Calculated properties

Task: estimate the DFT-r2SCAN result for orthorhombic In6 Ni6 Sc1 [Immm].
Answer: elastic constant C44 43.2 GPa, elastic constant C55 62.3 GPa and elastic constant C66 41.8 GPa